DFT results

r2SCAN ΔSCF on HSE06 geometries run on amorphous Al2O3 on amorphous SiO2, O atom (bonded to 3 Al at 1.72 to 1.91 Å; 2.6 Å from the defect's centre; 5.3 Å into the amorphous Al2O3 from the interface) at an O vacancy (charge +2; 5.2 Å into the amorphous Al2O3 from the interface) in a stack (remark: atoms' shifts narrowly missed their lab check; one small model of the interface; includes a wider rearrangement of the stack) finished: O 1s chemical shift relative to the same atom in the absence of the defect = 0.49 eV
DFT-HSE06 run on HZO (HfZrO4) (space group Pc), N_i, net magnetization 0 μB (q = +1), 1 μB (q = 0) (remark: such energies were too low in their lab check) finished: vertical optical ionization energy, electron to the conduction band, initial charge state 0 = 5.13 eV
DFT-r2SCAN run on La_Ti in a-TiB2, site average (remark: not checked against measurements; a learned potential made the glass; sites were chosen for an easy hop of the host's atom) finished: energy barrier for hopping into an adjacent Ti vacancy = 0.68 eV
harmonic transition-state theory on r2SCAN+rVV10//rev-vdW-DF2 run on the reaction SiCl(CH3)3* → SiCl(CH3)2* + CH3* on Cu(111) (remark: the same calculation in rev-vdW-DF2 missed its lab check on barriers; a lower path, on which other bonds change too, may exist; only an estimate, as no saddle converged) finished: log10(k_f/s⁻¹) at 200 °C = -1.8, log10(k_f/s⁻¹) at 300 °C = 0.5, log10(k_f/s⁻¹) at 400 °C = 2.1, lg(k_rev/s⁻¹) at 300 °C, site-normalised, unit coverages = 2.8, log10 γ at 300 °C, γ = reaction probability per gas-surface collision = -10.4